DFT results

With ωB97X-D3(BJ), we obtain for the gas-phase oxidative addition of CH<sub>3</sub>OH to Rh(acac)(CO) to give RhH(CH<sub>3</sub>O)(acac)(CO) (acac: acetylacetonate) a q<sub>Hirshfeld</sub>(Rh) in the first reactant of 0.26 e, a length of the reacting O–H bond in the second reactant of 0.96 Å, a Mayer bond index for the O-H bond that reacts in the second reactant of 0.98 and an oxygen partial charge in reactant 2 (Hirshfeld scheme) of -0.26 e.
Calculations on the gas-phase oxidative addition Rh(C2H4)Cp + CH4 → RhH(C2H4)(CH3)Cp with ωB97X-D3(BJ) yield a q<sub>Hirshfeld</sub>(Rh) in the first reactant of 0.31 e, a length of the reacting C–H bond in the second reactant of 1.10 Å, a Mayer bond index for the C-H bond that reacts in the second reactant of 1.00 and a carbon partial charge in reactant 2 (Hirshfeld scheme) of -0.17 e.
With ωB97X-D3(BJ), we obtain for the vapor-phase reaction of (acetylacetonato)(1,5-cyclooctadiene)rhodium with SiH<sub>4</sub> yielding RhH(SiH<sub>3</sub>)(acac)(cod) (acac: acetylacetonate, cod: 1,5-cyclooctadiene) a q<sub>Hirshfeld</sub>(Rh) in the first reactant of 0.34 e, a length of the reacting Si–H bond in the second reactant of 1.48 Å, a Mayer bond index for the Si-H bond that reacts in the second reactant of 0.96 and a silicon partial charge in reactant 2 (Hirshfeld scheme) of 0.29 e.
With ωB97X-D3(BJ), we obtain for the gas-phase oxidative addition Rh(MeCp) + HCl → RhH(MeCp)Cl a q<sub>Hirshfeld</sub>(Rh) in the first reactant of 0.23 e, a length of the reacting Cl–H bond in the second reactant of 1.28 Å, a Mayer bond index for the Cl-H bond that reacts in the second reactant of 0.99 and a chlorine partial charge in reactant 2 (Hirshfeld scheme) of -0.13 e.
Calculations on the oxidative addition reaction Rh(CH<sub>2</sub>CHCH<sub>2</sub>)(CO) + H<sub>2</sub>O → RhH(CH<sub>2</sub>CHCH<sub>2</sub>)(OH)(CO) in the gas phase with ωB97X-D3(BJ) yield a q<sub>Hirshfeld</sub>(Rh) in the first reactant of 0.19 e, a length of the reacting O–H bond in the second reactant of 0.96 Å, a Mayer bond index for the O-H bond that reacts in the second reactant of 1.00 and an oxygen partial charge in reactant 2 (Hirshfeld scheme) of -0.33 e.
With ωB97X-D3(BJ), we obtain for the gas-phase oxidative addition Rh(Me-amd)(CO) + Si2H6 → Rh(Me-amd)(SiH3)2(CO) (Me-amd: N,N'-dimethylacetamidinate) a q<sub>Hirshfeld</sub>(Rh) in the first reactant of 0.21 e, a bond length r(Si–Si) for the reacting bond of reactant 2 of 2.33 Å, a Mayer bond order of the reacting Si–Si bond in the second reactant of 0.95 and a reaction-site Si charge in the second reactant from Hirshfeld population analysis of 0.2 e.
Calculations on the conversion of Rh(acac)(CO) to RhH(acac)(CH<sub>3</sub>)(CO) by vapor-phase oxidative addition of CH<sub>4</sub> (acac: acetylacetonate) with ωB97X-D3(BJ) yield a q<sub>Hirshfeld</sub>(Rh) in the first reactant of 0.26 e, a length of the reacting C–H bond in the second reactant of 1.10 Å, a Mayer bond index for the C-H bond that reacts in the second reactant of 1.00 and a carbon partial charge in reactant 2 (Hirshfeld scheme) of -0.17 e.